Calculated properties

We ran transition-state theory on r2SCAN-D4//PBE0-D3(BJ) on the gas-phase reaction TaH5 + HF → TaH4F + H2 (remark: not checked against measurements; the reactants first form a complex; the barrier from the reactants' complex may be much higher; at the collision or kT/h limit) and found that its log10 of the effective first-order rate constant in s⁻¹ for 100 Pa of coreactant at 200 °C is 7.0, its log10 of the effective first-order rate constant in s⁻¹ for 100 Pa of coreactant at 300 °C is 6.9 and its log10 of the effective first-order rate constant in s⁻¹ for 100 Pa of coreactant at 400 °C is 6.9.
We ran transition-state theory on CCSD(T)//PBE0-D3(BJ) on the gas-phase reaction TeEt2 + H2O → TeEt(OH) + C2H6 (remark: not checked against measurements; the barrier from the reactants' complex may be much higher) and found that its log10 of the effective first-order rate constant in s⁻¹ for 100 Pa of coreactant at 200 °C is -27.6, its log10 of the effective first-order rate constant in s⁻¹ for 100 Pa of coreactant at 300 °C is -22.2 and its log10 of the effective first-order rate constant in s⁻¹ for 100 Pa of coreactant at 400 °C is -18.5.
When the gas-phase reaction TiF4 + H2O → TiF3(OH) + HF is calculated with transition-state theory on CCSD(T)//PBE0-D3(BJ) (remark: not checked against measurements; the saddle lies below the separated products; the barrier from the reactants' complex may be much higher), the log10 of the effective first-order rate constant in s⁻¹ for 100 Pa of coreactant at 200 °C is -0.2, the log10 of the effective first-order rate constant in s⁻¹ for 100 Pa of coreactant at 300 °C is 0.4 and the log10 of the effective first-order rate constant in s⁻¹ for 100 Pa of coreactant at 400 °C is 0.9.
We ran transition-state theory on PBE0-D3(BJ)//ωB97M-V on the gas-phase reaction InI3 + HF → InFI2 + HI (remark: not checked against measurements; the saddle lies below the separated products; the barrier from the reactants' complex may be much higher) and found that its log10 of the effective first-order rate constant in s⁻¹ for 100 Pa of coreactant at 200 °C is -2.3, its log10 of the effective first-order rate constant in s⁻¹ for 100 Pa of coreactant at 300 °C is -1.0 and its log10 of the effective first-order rate constant in s⁻¹ for 100 Pa of coreactant at 400 °C is -0.4.
When the gas-phase reaction SiMe3(NHSiMe3) + HF → SiMe3F + SiMe3(NH2) is calculated with transition-state theory on ωB97M-V//PBE0-D3(BJ) (remark: not checked against measurements; the barrier from the reactants' complex may be much higher), the log10 of the effective first-order rate constant in s⁻¹ for 100 Pa of coreactant at 200 °C is -2.7, the log10 of the effective first-order rate constant in s⁻¹ for 100 Pa of coreactant at 300 °C is -1.9 and the log10 of the effective first-order rate constant in s⁻¹ for 100 Pa of coreactant at 400 °C is -1.4.
When the gas-phase reaction Ge2H6 + HF → GeH2(GeH3)F + H2 is calculated with transition-state theory on ωB97M-V//PBE0-D3(BJ) (remark: not checked against measurements; the barrier from the reactants' complex may be much higher), the log10 of the effective first-order rate constant in s⁻¹ for 100 Pa of coreactant at 200 °C is -13.2, the log10 of the effective first-order rate constant in s⁻¹ for 100 Pa of coreactant at 300 °C is -10.2 and the log10 of the effective first-order rate constant in s⁻¹ for 100 Pa of coreactant at 400 °C is -8.1.
We ran transition-state theory on PBE0-D3(BJ) on the gas-phase reaction BCl3 + H2S → BCl2(SH) + HCl (remark: not checked against measurements; the barrier from the reactants' complex may be much higher) and found that its log10 of the effective first-order rate constant in s⁻¹ for 100 Pa of coreactant at 200 °C is -4.6, its log10 of the effective first-order rate constant in s⁻¹ for 100 Pa of coreactant at 300 °C is -3.3 and its log10 of the effective first-order rate constant in s⁻¹ for 100 Pa of coreactant at 400 °C is -2.3.
When the gas-phase reaction Ge(OEt)4 + H2S → Ge(OEt)3(SH) + EtOH is calculated with transition-state theory on CCSD(T)//PBE0-D3(BJ) (remark: not checked against measurements; the barrier from the reactants' complex may be much higher), the log10 of the effective first-order rate constant in s⁻¹ for 100 Pa of coreactant at 200 °C is -7.2, the log10 of the effective first-order rate constant in s⁻¹ for 100 Pa of coreactant at 300 °C is -5.6 and the log10 of the effective first-order rate constant in s⁻¹ for 100 Pa of coreactant at 400 °C is -4.4.
When the gas-phase reaction MoCl4(thf)2 + SiH4 → MoHCl3(thf)2 + SiH3Cl (thf: tetrahydrofuran) is calculated with transition-state theory on r2SCAN-D4//PBE0-D3(BJ) (remark: not checked against measurements; oxidative addition wasn't searched), the log10 of the effective first-order rate constant in s⁻¹ for 100 Pa of coreactant at 200 °C is -6.6, the log10 of the effective first-order rate constant in s⁻¹ for 100 Pa of coreactant at 300 °C is -5.0 and the log10 of the effective first-order rate constant in s⁻¹ for 100 Pa of coreactant at 400 °C is -3.9.
We ran transition-state theory on PBE0-D3(BJ) on the gas-phase reaction Zr(OiPr)4 + H2S → Zr(OiPr)3(SH) + iPrOH (remark: not checked against measurements; the saddle lies below the separated products; the barrier from the reactants' complex may be much higher) and found that its log10 of the effective first-order rate constant in s⁻¹ for 100 Pa of coreactant at 200 °C is 0.6, its log10 of the effective first-order rate constant in s⁻¹ for 100 Pa of coreactant at 300 °C is 0.6 and its log10 of the effective first-order rate constant in s⁻¹ for 100 Pa of coreactant at 400 °C is 0.7.
When the gas-phase reaction AsH3 + H2O → AsH2(OH) + H2 is calculated with transition-state theory on ωB97M-V//PBE0-D3(BJ) (remark: not checked against measurements; the barrier from the reactants' complex may be much higher), the log10 of the effective first-order rate constant in s⁻¹ for 100 Pa of coreactant at 200 °C is -24.0, the log10 of the effective first-order rate constant in s⁻¹ for 100 Pa of coreactant at 300 °C is -19.2 and the log10 of the effective first-order rate constant in s⁻¹ for 100 Pa of coreactant at 400 °C is -15.8.
When the gas-phase reaction Rh(acac)(cod) + H2 → RhH(cod) + Hacac (acac: acetylacetonato, cod: 1,5-cyclooctadiene) is calculated with transition-state theory on ωB97M-V//PBE0-D3(BJ) (remark: not checked against measurements; the saddle lies below the separated products; oxidative addition wasn't searched), the log10 of the effective first-order rate constant in s⁻¹ for 100 Pa of coreactant at 200 °C is -8.2, the log10 of the effective first-order rate constant in s⁻¹ for 100 Pa of coreactant at 300 °C is -6.0 and the log10 of the effective first-order rate constant in s⁻¹ for 100 Pa of coreactant at 400 °C is -4.5.
We ran transition-state theory on PBE0-D3(BJ) on the gas-phase reaction La(iPr-fmd)3 + NH3 → La(NH2)(iPr-fmd)2 + HiPr-fmd (iPr-fmd: N,N'-diisopropylformamidinato) (remark: not checked against measurements; the saddle lies below the separated products; the barrier from the reactants' complex may be much higher) and found that its log10 of the effective first-order rate constant in s⁻¹ for 100 Pa of coreactant at 200 °C is -1.4, its log10 of the effective first-order rate constant in s⁻¹ for 100 Pa of coreactant at 300 °C is 0.8 and its log10 of the effective first-order rate constant in s⁻¹ for 100 Pa of coreactant at 400 °C is 2.3.
When the gas-phase reaction LaEt3 + NH3 → LaEt2(NH2) + C2H6 is calculated with transition-state theory on ωB97M(2)//PBE0-D3(BJ) (remark: not checked against measurements; the reactants first form a complex; the barrier from the reactants' complex may be much higher), the log10 of the effective first-order rate constant in s⁻¹ for 100 Pa of coreactant at 200 °C is 5.8, the log10 of the effective first-order rate constant in s⁻¹ for 100 Pa of coreactant at 300 °C is 5.4 and the log10 of the effective first-order rate constant in s⁻¹ for 100 Pa of coreactant at 400 °C is 5.1.
When the gas-phase reaction Ta(NtBu)(NEt2)3 + HF → Ta(NtBu)F(NEt2)2 + HNEt2 is calculated with transition-state theory on PBE0-D3(BJ) (remark: not checked against measurements; the reactants first form a complex; the barrier from the reactants' complex may be much higher), the log10 of the effective first-order rate constant in s⁻¹ for 100 Pa of coreactant at 200 °C is 5.5, the log10 of the effective first-order rate constant in s⁻¹ for 100 Pa of coreactant at 300 °C is 4.9 and the log10 of the effective first-order rate constant in s⁻¹ for 100 Pa of coreactant at 400 °C is 4.5.
We ran transition-state theory on CCSD(T)//PBE0-D3(BJ) on the gas-phase reaction TiCp2Cl2 + HF → TiCpFCl2 + CpH (remark: not checked against measurements; the barrier from the reactants' complex may be much higher) and found that its log10 of the effective first-order rate constant in s⁻¹ for 100 Pa of coreactant at 200 °C is -13.6, its log10 of the effective first-order rate constant in s⁻¹ for 100 Pa of coreactant at 300 °C is -10.8 and its log10 of the effective first-order rate constant in s⁻¹ for 100 Pa of coreactant at 400 °C is -8.7.
When the gas-phase reaction InH3 + H2S → InH2(SH) + H2 is calculated with transition-state theory on ωB97M(2)//PBE0-D3(BJ) (remark: not checked against measurements; the barrier from the reactants' complex may be much higher), the log10 of the effective first-order rate constant in s⁻¹ for 100 Pa of coreactant at 200 °C is -0.8, the log10 of the effective first-order rate constant in s⁻¹ for 100 Pa of coreactant at 300 °C is 0.0 and the log10 of the effective first-order rate constant in s⁻¹ for 100 Pa of coreactant at 400 °C is 0.6.
We ran transition-state theory on ωB97M(2)//PBE0-D3(BJ) on the gas-phase reaction Mg(dmap)2 + H2O → Mg(OH)(dmap) + Hdmap (dmap: 1-dimethylamino-2-propoxo) (remark: not checked against measurements; the saddle lies below the separated products; the reactants first form a complex; the barrier from the reactants' complex may be much higher) and found that its log10 of the effective first-order rate constant in s⁻¹ for 100 Pa of coreactant at 200 °C is 2.3, its log10 of the effective first-order rate constant in s⁻¹ for 100 Pa of coreactant at 300 °C is 3.7 and its log10 of the effective first-order rate constant in s⁻¹ for 100 Pa of coreactant at 400 °C is 4.7.
When the gas-phase reaction AlH3(NMe3) + HF → AlH2F(NMe3) + H2 is calculated with transition-state theory on r2SCAN-D4//PBE0-D3(BJ) (remark: not checked against measurements; the reactants first form a complex; the barrier from the reactants' complex may be much higher), the log10 of the effective first-order rate constant in s⁻¹ for 100 Pa of coreactant at 200 °C is 5.1, the log10 of the effective first-order rate constant in s⁻¹ for 100 Pa of coreactant at 300 °C is 4.7 and the log10 of the effective first-order rate constant in s⁻¹ for 100 Pa of coreactant at 400 °C is 4.4.
We ran transition-state theory on PBE0-D3(BJ) on the gas-phase reaction WOCl4 + SiH4 → W(O)HCl3 + SiH3Cl (remark: not checked against measurements) and found that its log10 of the effective first-order rate constant in s⁻¹ for 100 Pa of coreactant at 200 °C is -5.4, its log10 of the effective first-order rate constant in s⁻¹ for 100 Pa of coreactant at 300 °C is -4.0 and its log10 of the effective first-order rate constant in s⁻¹ for 100 Pa of coreactant at 400 °C is -2.9.
We ran transition-state theory on ωB97M-V//PBE0-D3(BJ) on the gas-phase reaction WF6 + NH3 → WF5(NH2) + HF (remark: not checked against measurements; the barrier from the reactants' complex may be much higher) and found that its log10 of the effective first-order rate constant in s⁻¹ for 100 Pa of coreactant at 200 °C is -7.2, its log10 of the effective first-order rate constant in s⁻¹ for 100 Pa of coreactant at 300 °C is -5.4 and its log10 of the effective first-order rate constant in s⁻¹ for 100 Pa of coreactant at 400 °C is -4.1.
When the gas-phase reaction TiCp2Me2 + H2 → TiCpHMe2 + CpH is calculated with transition-state theory on ωB97M(2)//PBE0-D3(BJ) (remark: not checked against measurements), the log10 of the effective first-order rate constant in s⁻¹ for 100 Pa of coreactant at 200 °C is -20.8, the log10 of the effective first-order rate constant in s⁻¹ for 100 Pa of coreactant at 300 °C is -16.3 and the log10 of the effective first-order rate constant in s⁻¹ for 100 Pa of coreactant at 400 °C is -13.1.
We ran transition-state theory on PBE0-D3(BJ) on the gas-phase reaction SiH3(NMe2) + NH3 → SiH3(NH2) + HNMe2 (remark: not checked against measurements; the barrier from the reactants' complex may be much higher) and found that its log10 of the effective first-order rate constant in s⁻¹ for 100 Pa of coreactant at 200 °C is -8.8, its log10 of the effective first-order rate constant in s⁻¹ for 100 Pa of coreactant at 300 °C is -6.9 and its log10 of the effective first-order rate constant in s⁻¹ for 100 Pa of coreactant at 400 °C is -5.6.
We ran transition-state theory on ωB97M-V//PBE0-D3(BJ) on the gas-phase reaction Nb(NtBu)(NEt2)3 + HF → Nb(NtBu)F(NEt2)2 + HNEt2 (remark: not checked against measurements; the reactants first form a complex; the barrier from the reactants' complex may be much higher) and found that its log10 of the effective first-order rate constant in s⁻¹ for 100 Pa of coreactant at 200 °C is 6.1, its log10 of the effective first-order rate constant in s⁻¹ for 100 Pa of coreactant at 300 °C is 5.4 and its log10 of the effective first-order rate constant in s⁻¹ for 100 Pa of coreactant at 400 °C is 4.9.
When the gas-phase reaction Al(NMe2)3 + H2O → Al(NMe2)2(OH) + HNMe2 is calculated with transition-state theory on PBE0-D3(BJ) (remark: not checked against measurements; the saddle lies below the separated products; the reactants first form a complex; the barrier from the reactants' complex may be much higher; at the collision or kT/h limit), the log10 of the effective first-order rate constant in s⁻¹ for 100 Pa of coreactant at 300 °C is 6.9.
When the gas-phase reaction Zn(iPr)2 + H2O → Zn(iPr)(OH) + C3H8 is calculated with transition-state theory on ωB97M(2)//PBE0-D3(BJ) (remark: not checked against measurements; the barrier from the reactants' complex may be much higher), the log10 of the effective first-order rate constant in s⁻¹ for 100 Pa of coreactant at 200 °C is -6.5, the log10 of the effective first-order rate constant in s⁻¹ for 100 Pa of coreactant at 300 °C is -4.9 and the log10 of the effective first-order rate constant in s⁻¹ for 100 Pa of coreactant at 400 °C is -3.8.
We ran transition-state theory on ωB97M(2)//PBE0-D3(BJ) on the gas-phase reaction Si3H8 + HF → SiH2(SiH3)F + SiH4 (remark: not checked against measurements; the barrier from the reactants' complex may be much higher) and found that its log10 of the effective first-order rate constant in s⁻¹ for 100 Pa of coreactant at 200 °C is -13.9, its log10 of the effective first-order rate constant in s⁻¹ for 100 Pa of coreactant at 300 °C is -10.9 and its log10 of the effective first-order rate constant in s⁻¹ for 100 Pa of coreactant at 400 °C is -8.8.
When the gas-phase reaction Co(EtCp)2 + H2 → Co(EtCp)H + EtCpH is calculated with transition-state theory on ωB97M-V//PBE0-D3(BJ) (remark: not checked against measurements; a ground state's spin is unsure; the products need a change of spin; oxidative addition wasn't searched), the log10 of the effective first-order rate constant in s⁻¹ for 100 Pa of coreactant at 200 °C is -13.0, the log10 of the effective first-order rate constant in s⁻¹ for 100 Pa of coreactant at 300 °C is -10.1 and the log10 of the effective first-order rate constant in s⁻¹ for 100 Pa of coreactant at 400 °C is -8.0.
We ran transition-state theory on ωB97M(2)//PBE0-D3(BJ) on the gas-phase reaction Zr(OtBu)4 + H2O → Zr(OH)(OtBu)3 + tBuOH (remark: not checked against measurements; the saddle lies below the separated products; the reactants first form a complex; the barrier from the reactants' complex may be much higher) and found that its log10 of the effective first-order rate constant in s⁻¹ for 100 Pa of coreactant at 200 °C is 0.3, its log10 of the effective first-order rate constant in s⁻¹ for 100 Pa of coreactant at 300 °C is 0.3 and its log10 of the effective first-order rate constant in s⁻¹ for 100 Pa of coreactant at 400 °C is 0.2.
When the gas-phase reaction Rh(allyl)(CO)2 + NH3 → Rh(NH2)(CO)2 + propene is calculated with transition-state theory on ωB97M(2)//PBE0-D3(BJ) (remark: not checked against measurements; the saddle lies below the separated products; the barrier from the reactants' complex may be much higher), the log10 of the effective first-order rate constant in s⁻¹ for 100 Pa of coreactant at 200 °C is -7.2, the log10 of the effective first-order rate constant in s⁻¹ for 100 Pa of coreactant at 300 °C is -5.5 and the log10 of the effective first-order rate constant in s⁻¹ for 100 Pa of coreactant at 400 °C is -4.3.
When the gas-phase reaction NbCl5 + H2 → NbHCl4 + HCl is calculated with transition-state theory on ωB97M(2)//PBE0-D3(BJ) (remark: not checked against measurements), the log10 of the effective first-order rate constant in s⁻¹ for 100 Pa of coreactant at 200 °C is -8.2, the log10 of the effective first-order rate constant in s⁻¹ for 100 Pa of coreactant at 300 °C is -6.1 and the log10 of the effective first-order rate constant in s⁻¹ for 100 Pa of coreactant at 400 °C is -4.5.
When the gas-phase reaction Nb(NtBu)(NEt2)3 + NH3 → Nb(NtBu)(NH2)(NEt2)2 + HNEt2 is calculated with transition-state theory on ωB97M-V//PBE0-D3(BJ) (remark: not checked against measurements; the barrier from the reactants' complex may be much higher), the log10 of the effective first-order rate constant in s⁻¹ for 100 Pa of coreactant at 200 °C is -2.7, the log10 of the effective first-order rate constant in s⁻¹ for 100 Pa of coreactant at 300 °C is -2.0 and the log10 of the effective first-order rate constant in s⁻¹ for 100 Pa of coreactant at 400 °C is -1.4.